DFT results

According to rev-vdW-DF2//r2SCAN+rVV10, the etch step (*O)2Si(OH)2 + HF(g) → (*O)SiF(OH)2 + *OH (HF breaking the Si-O back bond; once the site has reacted with 1 H2O) on amorphous SiO2 with a surface OH density of 4.1 nm⁻² (at the Si that starts bonded to O at 1.61, O at 1.63, O at 1.63 and O at 1.63 Å, whose 1.63 Å bond breaks, 1.45 nm² cell) (remark: r2SCAN+rVV10 missed its lab check on barriers; one patch of a glass that a learned potential made; one site of one small amorphous model; the surface is metastable, as it has a lower form) has an intrinsic activation barrier (referenced to the adsorbed reactants) of 1.23 eV, a ΔE‡ measured from the separated reactants of 0.65 eV and an Ea,rev of 1.01 eV.
At the HSE06-D3(BJ)//r2SCAN+rVV10 level, the etch step (*Si)2(*SiH)SiH + HCl(g) → (*Si)(*SiH)SiHCl + *SiH (HCl breaking the Si-Si back bond; biaxially strained by +2%) on (100) silicon with a 2×1 dimer reconstruction and every dimer atom singly H-terminated (1.23 nm² cell) (remark: r2SCAN+rVV10 missed its lab check on barriers) shows an intrinsic activation barrier (referenced to the adsorbed reactants) of 1.35 eV, a ΔE‡ measured from the separated reactants of 1.11 eV, an Ea,rev of 1.40 eV and an Ea,overall (largest value of later-state energy minus earlier-state energy) of 1.35 eV.
At the HSE06-D3(BJ)//r2SCAN+rVV10 level, the reaction Si-H* + SiH2Cl2 → Si-SiH2Cl* + HCl (ligand exchange on a hydrogen-ended surface) on Si0.5Ge0.5(100)-(2×1), with one H on each dimer atom (1.22 nm² cell) (remark: not checked against measurements; one random arrangement of the alloy) shows a transition-state energy relative to the adsorbed state of 1.84 eV, an apparent barrier referenced to separated reactants of 1.41 eV, a reverse reaction barrier relative to the adsorbed product state of 1.21 eV and an effective energy barrier including the desorption step (largest climb from any state to any later state) of 1.84 eV.
According to ωB97M-V//r2SCAN+rVV10, the reaction aniline → NHPh* + H* (by N-H scission) on hydroxylated monoclinic HfO2(-111), with 2.3 terminal OH and 2.3 bridging OH per nm² (1.31 nm² cell) (remark: r2SCAN+rVV10 missed its lab check on barriers; the adsorbed and transition states count from slightly different forms of the surface; the reference surface relaxed to a lower form; the surface rearranged as it relaxed) has a ΔE‡ (from the adsorbed state) of 1.14 eV.